First-principles data

## gas-phase dissociative ionization e⁻ + SeH(OMe) → Se(OMe) + H⁺ + 2 e⁻
r²SCAN-D4//ωB97X-D3(BJ) results
remark: not checked against measurements
thermochemical onset at 0 K: 16.49 eV

## a free-standing (001) film of 8 cation layers cut from polar orthorhombic (Pca21) HfO2, polar axis c, bare, faces named by its polarization as cut
one-shot HSE06 on r²SCAN+rVV10 orbitals and geometries results
remark: not checked against measurements; the film left that phase as it relaxed, and what it became depends on the search
surface excess energy per unit area relative to the parent crystal, averaged over both sides: 1.310 J/m^2
relative energy with the bulk monoclinic (P21/c) phase set to zero: 339.7 meV per cation

## amorphous InGaZnO_x (In/Ga/Zn molar ratio 5/1/3), O atom (bonded to 1 In and 2 Ga; 2.58 Å from the defect) at interstitial H (charge +1; as a hydroxyl; nearest metals Zn at 2.3 Å, In at 2.6 Å, In at 2.7 Å, In at 2.7 Å and Zn at 3.0 Å)
r2SCAN meta-GGA results
remark: not checked against measurements; a learned potential made the glass; without the cell's charged background, about 0.2 eV higher per unit of positive charge; with the core hole its sign may differ
O 1s XPS binding energy shift (initial-state approximation) referenced to the mean of all O sites in the defect-free film: 0.70 eV
change in the atom's initial-state O 1s binding energy on introducing the defect: 0.17 eV

## N interstitial within a freestanding 1T-SnSe2 monolayer
r²SCAN+rVV10 results
remark: the same atoms are lower as another defect; such values missed their lab check
transition level ε(2+/+) measured from the VBM: -0.41 eV
transition level ε(2+/+) measured down from the CBM: 1.52 eV
absolute (+2/+1) transition level (vacuum level = 0): -6.75 eV
transition level ε(+/0) measured from the VBM: 0.01 eV
transition level ε(+/0) measured down from the CBM: 1.09 eV
absolute (+1/0) transition level (vacuum level = 0): -6.33 eV

## anation of aqueous [TiF4(H2O)2] by F⁻ to give [TiF5(H2O)]⁻ and H2O
r²SCAN-D4/SMD//B3LYP-D4 with 12 explicit outer waters results
remark: the same calculation in ωB97M-V/SMD missed its lab check; the method's mean absolute error on like measurements is 1.9 log units
log K for binding at 25 °C: 6.0

## bare Ru(0001) slab, F atom (bonded to C; F-C 1.35 Å; one of 2 alike) of intact adsorbed hexafluorobutadiene, coverage = 0.99/nm2
r²SCAN on r²SCAN+rVV10 geometries results
ground-state partial charge on F from Bader analysis: -0.66 e
final-state Bader charge of F, including the core-hole charge: 0.02 e
core-hole-induced increase in the adsorbate's Bader electron count (overestimates CT): 0.68

## beta-Si3N4, iridium atom occupying a silicon lattice site, spin magnetic moments of 2 and 1 μB in charge states -1 and -2, respectively
DD-r²SCAN results
remark: the spin is unsure; such values missed their lab check
E(q = -1, Req of q = -2) − E(q = -1, Req of q = -1): 0.86 eV
mean number of phonons emitted (Huang–Rhys factor) on relaxing in charge state -1 from the charge -2 geometry: 41
effective vibrational quantum ħΩ at charge -1 along the generalized coordinate Q between charge states -1 and -2: 17 meV
E(q = -2, Req of q = -1) − E(q = -2, Req of q = -2): 0.79 eV
mean number of phonons emitted (Huang–Rhys factor) on relaxing in charge state -2 from the charge -1 geometry: 27
effective vibrational quantum ħΩ at charge -2 along the generalized coordinate Q between charge states -1 and -2: 23 meV

## gas-phase electron-impact dissociative ionization e + WH2F3 → WHF3⁺ + H + 2e
r²SCAN-D4//ωB97X-D3(BJ) results
remark: not checked against measurements
thermochemical onset at 0 K: 10.72 eV

## α-In2Se3-like monolayer In2S3, under +1% biaxial strain, relaxed from a polar initial structure, fourfold-coordinated metal at the bottom and sixfold-coordinated metal on top
r2SCAN meta-GGA results
remark: not checked against measurements
lattice constant: 3.928 Å
geometric thickness (between the outermost planes of atomic centers): 6.29 Å
height of the middle anion above the metals' mean: 0.384 Å
2D electric polarization along the upward surface normal: -14.16 pC/m
electrostatic potential offset of the upper vacuum from the lower vacuum: -1.599 V
mean in-plane 2D stress (positive if tensile): 1.14 N/m

## Ga2O3 with an amorphous structure, O atom (bonded to 3 Ga; 3.83 Å from the defect) at an O vacancy (charge +2; the missing O was bonded to 3 Ga; nearest metals Ga at 2.6 Å, Ga at 2.8 Å, Ga at 2.8 Å, Ga at 3.0 Å and Ga at 3.2 Å)
r2SCAN meta-GGA results
remark: such values missed their lab check; a learned potential made the glass
¹⁷O quadrupolar coupling constant C_Q: 5.49 MHz
quadrupolar asymmetry parameter ηQ: 0.60

## bare rutile TiO2(110), ordered monolayer of the thiol C18H38S (R-SH → RS* + H*, R = octadecyl, H* on a surface anion)
rev-vdW-DF2 results
remark: this kind of calculation missed its lab check; sensitive to the slab's thickness; at one density or more, not every molecule is bonded to the surface; at one density or more, protons moved, so the layer isn't quite the equation's product
packing density with the lowest energy per molecule among 2.61, 3.49 and 5.23: 2.61 molecules/nm²

## alpha-quartz SiO2 (P3221), As on Si's site next to B on Si's site, in its lowest form at each charge
HSE06 hybrid DFT results
remark: not checked against measurements
minimum principal component of the elastic dipole tensor for q = 0 (positive = expansive): -5.0 eV
second-largest principal component of the elastic dipole tensor for charge state 0 (positive if the defect expands the lattice): -3.8 eV
highest principal component of the elastic dipole tensor, P_max (charge state 0, positive for expansion of the host): 0.8 eV

## amorphous In-Ga mixed oxide with a molar In-to-Ga ratio of 3:1, O atom (bonded to 2 In and 1 Ga at 1.78 to 2.11 Å), quenched sample no. 4, free of defects
r2SCAN meta-GGA results
remark: such values missed their lab check; a learned potential made the glass
¹⁷O quadrupolar coupling constant C_Q: 4.80 MHz
quadrupolar asymmetry parameter ηQ: 0.29

## CoSi2 film grown by thermal ALD from sequential Co2(CO)8 and Si2H6 exposures, in that order, on Si-terminated CoSi2(111), doses: 10 Pa for 2 s then 100 Pa for 10 s, with 5 s purges
a mean-field microkinetic model on RPBE//rev-vdW-DF2 (worse than guessing on published processes) results
remark: this model missed its lab check; growth from the precursor alone may be false; the model has no sink for the precursor's carbon, so any that stays limits growth; no sign that the precursor is stable
ALD window upper limit (scan range 50–400 °C): 300 °C

## dissociation step *Al(CH3)2Br → *Al(CH3)Br + *CH3 on the (111) facet of Mo
rev-vdW-DF2 results
remark: this method missed its lab check
forward barrier Ea,fwd, referenced to the adsorbed reactant: 0.49 eV
transition-state energy relative to the gas-phase reactant: -2.87 eV

## Ge(100)-(2×1), with one H on each dimer atom, reaction Ge-H* + BCl3 → Ge-BCl2* + HCl, 1.28 nm² cell, gas at 10 Pa
transition-state theory on r²SCAN+rVV10 results
remark: this method missed its lab check on sticking probabilities; with estimated vibrations
log₁₀ of the net reaction rate per surface site (s⁻¹) at 150 °C, side reactions ignored: -12.7
log₁₀ of the net reaction rate per surface site (s⁻¹) at 250 °C, side reactions ignored: -10.2
log₁₀ of the net reaction rate per surface site (s⁻¹) at 350 °C, side reactions ignored: -8.5
log₁₀ of the net reaction rate per surface site (s⁻¹) at 450 °C, side reactions ignored: -7.2